DFT results

- α-Al₂O₃, Cr on the Al site (Cr_Al), charge -2, spin 5/2, about C3 symmetry, nucleus: O with 3 Al at 1.78 to 1.87 Å, 2.5 Å from the atom with the most spin, mean of 3 alike: r2SCAN on HSE06 geometries quadrupolar coupling constant χ of oxygen-17 2.93 MHz, spin density integrated over the atom's Voronoi cell 0.049 electrons
- monoclinic HfO₂, interstitial Li atom next to Si on the Hf site (Liᵢ–Si_Hf), charge 0, spin 1/2, about C1 symmetry, nucleus: O with 1 Si at 1.67 Å and 2 Hf at 2.14 to 2.15 Å, 1.67 Å from the atom with the most spin: r2SCAN on HSE06 geometries (remark: this charge is never the stable one) quadrupolar coupling constant χ of oxygen-17 2.52 MHz, spin density integrated over the atom's Voronoi cell 0.048 electrons